Formula  Symmetry  Case  Method  Remark  Formation energy E_f [eV]
Y6As2PTe3  P-1  neutral vacant Y site (next to 2 As, 1 P and 3 Te), 36-atom cell, from the pure elements  r2SCAN meta-GGA  -  2.61
Ga3NPAs  P3m1  neutral vacant As site (site 1 of 2), 36-atom cell, from the pure elements  DFT (PBEsol)  -  1.84
indium aluminum arsenide (In5AlAs6)  C2  neutral As-on-In antisite defect (site 4 of 5), 36-atom cell, from the pure elements  r²SCAN+D4  -  2.12
calcium tantalum platinum silicide (Ca2TaPt3Si4)  P-4m2  neutral vacant Ta site, 40-atom cell, from the pure elements  r2SCAN meta-GGA  -  1.58
silver vanadium selenide (Ag3VSe4)  P-43m  neutral Se-on-Ag antisite defect, 32-atom cell, from the pure elements  r2SCAN meta-GGA  -  1.57
Bi4Sb2Se3Te6  P3m1  neutral vacant Bi site (site 1 of 4), 45-atom cell, from the pure elements  MACE-MPA-0+D3(BJ) (machine-learned potential)  -  1.75
hafnium tantalum niobium carbide (HfTaNbC3)  P4mm  neutral vacant Hf site (site 1 of 2), 48-atom cell, from the pure elements  r²SCAN+SOC  doubtful: it includes the strain energy of another functional's geometry  7.03
Ge5Si3  Amm2  neutral native Si interstitial, 48-atom cell, Ge-rich  r2SCAN meta-GGA  -  4.03
Ga4Al4N7P  Cm  neutral N vacancy (site 2 of 7), 32-atom cell, from the pure elements  r²SCAN+D3(BJ)  -  4.49
Ca2Pt4Zn3Ga intermetallic  P-4m2  neutral vacant Pt site (site 2 of 3), 30-atom cell, from the pure elements  PET-OMat-S (machine-learned potential)  -  1.44
InGa2AlS6  C2/c  neutral S vacancy (next to 1 Al, 1 Ga and 1 In), 40-atom cell, from the pure elements  r²SCAN+D3(BJ)-ATM  -  2.46
Pt2TaS2Se4  Cm  neutral vacant Pt site (next to 1 S and 5 Se), 27-atom cell, from the pure elements  PET-OMat-S (machine-learned potential)  doubtful: it includes the strain energy of another functional's geometry  1.75
strontium cadmium arsenide (Sr2CdAs2)  Cmc21  neutral vacant Sr site (5-fold site), 30-atom cell, from the pure elements  AM05  doubtful: it includes the strain energy of another functional's geometry  4.21
Ni6In2C  P4/mmm  neutral Ni vacancy (13-fold site), 36-atom cell, from the pure elements  MACE-MPA-0 (machine-learned potential)  -  1.04
Al4In4P3As5  Cm  neutral As-on-P antisite defect (next to 3 Al and 1 In), 32-atom cell, from the pure elements  HSE06 hybrid DFT  -  0.08
Cs3PS3  R3m  neutral native Cs interstitial, 56-atom cell, from the pure elements  DFT (PBEsol)  -  1.98